DFT-PBEsol predicts that delta′-dititanium nitride in I4₁/amd, tetragonal (under biaxial strain of +2% in the (001) plane) has a lowest optical phonon at the zone centre (negative if imaginary) of 219.4 cm⁻¹. DFT-HSE06 predicts that tetragonal Ta₂BaNaO₆ in P4/mmm, tetragonal has a calculated band gap of 0.0 eV. SevenNet-l3i5+D3(BJ) (machine-learned potential) gives rhombohedral ordered Mg₀.₈Zn₀.₂S in R3m, rhombohedral (remark: without LO-TO splitting) a top optical phonon of 418 cm-1. DFT-PBEsol predicts that tetragonal In₂AlSr₃ in P4/mmm, tetragonal (remark: doubtful) has a density of states within about 0.2 eV of the Fermi level of 0.584 states/eV per atom.